First-principles data

When the reaction Ru(Me-amd)* + O* → Ru(CH3NC(CH2)NCH3)* + OH* on Ru(10-11) (Me-amd: N,N'-dimethylacetamidinate) is calculated with r2SCAN+rVV10//rev-vdW-DF2 (remark: this method puts whole depositions too far uphill), the ΔE of reaction with adsorbates at infinite separation is 0.21 eV.
We ran r²SCAN on a substitutional Ta impurity at the B site in cubic BAs in F-43m, No. 216 and found that its Q_Bader(Ta), q = +2 is 1.47 e, its Q_Bader(Ta), q = +1 is 1.37 e, its Q_Bader(Ta), q = 0 is 1.27 e, its Q_Bader(Ta), q = -1 is 1.19 e and its Q_Bader(Ta), q = -2 is 1.13 e.
We ran B3LYP-D4/C-PCM on the intermediate state in Ge-Si bond cleavage by NH3(aq) in SiGe modeled as the cluster GeH2(SiH3)-SiH3 (3 further explicit waters, etchant at 1 mol/L, direct path with no adduct; at this point: with the bond broken and a new group on the center) and found that its internuclear distance of the scissile Ge–Si bond to the leaving group is 4.059 angstrom, its Ge-N bond length (entering group) is 1.967 angstrom and its ∠(new ligand–central atom–leaving group) is 93 degrees.
We ran HISS on host O atom near the interface of a-Al2O3 on a-InGaZnO4 (0.7 Å into the amorphous InGaZnO4 from interface 2, total charge +1, reaction: O-H → H on another O, sought towards the channel's middle) (remark: one path at one site in one model; not checked against measurements) and found that its E_a (forward) is 0.32 eV.